| Formula | System | Functional | Remark | Result |
|---|---|---|---|---|
| amorphous InGaZnO_x (In/Ga/Zn molar ratio 2/1/1) | random O atom, pristine | r2SCAN with half a core hole | such values missed their lab check; a learned potential made the glass | mean O K-edge centroid energy for O bonded to 2 In, 1 Ga and 1 Zn (8 sites, 528–548 eV window, 1 eV broadening, calibrated against the experimental ZnO peak) 538.82 eV; center of gravity of the O K-edge absorption from 528 to 548 eV (mean of the 6 sites coordinated to 3 In, 1 eV broadening, energy scale calibrated to the measured ZnO peak) 538.34 eV; centroid of the O K-edge X-ray absorption spectrum from 528 to 548 eV, broadened by 1 eV, aligned to the experimental peak of ZnO and averaged over the 7 O sites coordinated by 3 In and 1 Ga 538.63 eV; centroid of the O K-edge X-ray absorption spectrum from 528 to 548 eV, broadened by 1 eV, aligned to the experimental peak of ZnO and averaged over the 7 O sites coordinated by 3 In and 1 Zn 538.41 eV; center of gravity of the O K-edge absorption from 528 to 548 eV (mean of the 7 sites coordinated to 4 In, 1 eV broadening, energy scale calibrated to the measured ZnO peak) 538.35 eV; centroid of the O K-edge X-ray absorption spectrum from 528 to 548 eV, broadened by 1 eV, aligned to the experimental peak of ZnO and averaged over the 6 O sites coordinated by 1 In and 2 Ga 538.93 eV |
| amorphous InGaZnO_x (In/Ga/Zn molar ratio 4/2/3) | random O atom, pristine | r2SCAN with a full core hole | such values missed their lab check; a learned potential made the glass | normalized first moment of the O K-edge XAS over 528–548 eV (1 eV broadening, energy axis aligned to the experimental ZnO peak, lowest of 48 sites) 538.07 eV; highest O K-edge XAS centroid among 48 sites (528–548 eV window, 1 eV broadening, aligned to the experimental peak of ZnO) 538.98 eV; 1-standard-deviation spread in the center of gravity of the O K-edge absorption spectrum over 48 sites 0.23 eV; centroid of the O K-edge X-ray absorption spectrum from 528 to 548 eV, broadened by 1 eV, aligned to the experimental peak of ZnO and averaged over the 4 O sites coordinated by 2 In and 1 Ga 538.43 eV; centroid of the O K-edge X-ray absorption spectrum from 528 to 548 eV, broadened by 1 eV, aligned to the experimental peak of ZnO and averaged over the 4 O sites coordinated by 2 In and 1 Zn 538.48 eV |
| a-Ga2O3 | O atom (of those within 4 Å) whose 1s level changes most at an O vacancy (charge +2) | LAK with a full core hole on r2SCAN geometries | such values missed their lab check; a learned potential made the glass; some sites aren't minima in HSE06; some sites include a lasting rearrangement of the glass | normalized first moment of the O K-edge absorption spectrum over 528–548 eV (1 eV broadening, calibrated to the measured ZnO peak, 39-site average) 538.71 eV; normalized first moment of the O K-edge XAS over 528–548 eV (1 eV broadening, energy axis aligned to the experimental ZnO peak, lowest of 39 sites) 538.28 eV; highest O K-edge XAS centroid among 39 sites (528–548 eV window, 1 eV broadening, aligned to the experimental peak of ZnO) 539.11 eV; 1-standard-deviation spread in the center of gravity of the O K-edge absorption spectrum over 39 sites 0.22 eV; center of gravity of the O K-edge absorption from 528 to 548 eV (mean of the 34 sites coordinated to 3 Ga, 1 eV broadening, energy scale calibrated to the measured ZnO peak) 538.74 eV; center of gravity of the O K-edge absorption from 528 to 548 eV (mean of the 3 sites coordinated to 4 Ga, 1 eV broadening, energy scale calibrated to the measured ZnO peak) 538.55 eV |
| amorphous In-Ga-Zn oxide (In:Ga:Zn = 5:1:6) | random O atom, defect-free | LAK with a full core hole on r2SCAN geometries | such values missed their lab check; a learned potential made the glass | centroid of the O K-edge X-ray absorption spectrum from 528 to 548 eV, broadened by 1 eV, aligned to the experimental peak of ZnO and averaged over the 10 O sites coordinated by 3 In and 1 Zn 538.27 eV; center of gravity of the O K-edge absorption from 528 to 548 eV (mean of the 3 sites coordinated to 4 In, 1 eV broadening, energy scale calibrated to the measured ZnO peak) 538.33 eV; mean O K-edge centroid energy for O bonded to 1 In, 1 Ga and 2 Zn (5 sites, 528–548 eV window, 1 eV broadening, calibrated against the experimental ZnO peak) 538.48 eV; centroid of the O K-edge X-ray absorption spectrum from 528 to 548 eV, broadened by 1 eV, aligned to the experimental peak of ZnO and averaged over the 3 O sites coordinated by 1 In and 2 Zn 538.36 eV; centroid of the O K-edge X-ray absorption spectrum from 528 to 548 eV, broadened by 1 eV, aligned to the experimental peak of ZnO and averaged over the 7 O sites coordinated by 1 In and 3 Zn 538.53 eV; center of gravity of the O K-edge absorption from 528 to 548 eV (mean of the 3 sites coordinated to 4 Zn, 1 eV broadening, energy scale calibrated to the measured ZnO peak) 538.55 eV |
| In-Zn-O in the amorphous phase (In:Zn at. ratio 1:3) | hydroxyl's O at interstitial H (charge +1) | LAK with a full core hole on r2SCAN geometries | such values missed their lab check; a learned potential made the glass; some sites include a lasting rearrangement of the glass | centroid of the O K-edge X-ray absorption spectrum from 528 to 548 eV, broadened by 1 eV, aligned to the experimental peak of ZnO and averaged over the 6 O sites coordinated by 2 In and 1 Zn 539.40 eV; centroid of the O K-edge X-ray absorption spectrum from 528 to 548 eV, broadened by 1 eV, aligned to the experimental peak of ZnO and averaged over the 4 O sites coordinated by 1 In and 1 Zn 539.49 eV; centroid of the O K-edge X-ray absorption spectrum from 528 to 548 eV, broadened by 1 eV, aligned to the experimental peak of ZnO and averaged over the 8 O sites coordinated by 1 In and 2 Zn 539.29 eV; center of gravity of the O K-edge absorption from 528 to 548 eV (mean of the 12 sites coordinated to 3 Zn, 1 eV broadening, energy scale calibrated to the measured ZnO peak) 539.51 eV; E_onset(defect) − E_onset(defect-free) for the O K edge of the same atom, averaged over 31 sites 1.82 eV; edge-onset shift ΔE in the O K-edge absorption spectrum versus the same atom in the defect-free host, lowest of 31 sites 1.26 eV |